Calculated properties

LAK run on NaLaIn₂Cl₆ (R3) finished: theoretical direct gap Eg,dir = 4.039 eV
DFT (LDA) run on CuAgCdSnSTe₃ (P1) finished: E_f = -0.21 eV/atom
DFT-PBEsol run on HfAgGa (Amm2) finished: cell volume per atom = 17.4 Å³ per atom
DFT-PBEsol run on IrAlO₄ (I4₁md) finished: N(E) within ~0.4 eV of EF = 0.327 states/eV per atom, Hill shear modulus = 121.5 GPa, VRH Young's modulus = 313.9 GPa, elastic tensor component C11 = 498.4 GPa, elastic tensor component C12 = 62.10 GPa, elastic tensor component C13 = 167.7 GPa